Computed values

With DFT (r2SCAN), we obtain for the point defect Na_i in trigonal Al4 In2 O9 [P-3c1, trigonal] a change of the cell's net moment with one Na atom added of 0.00 μB.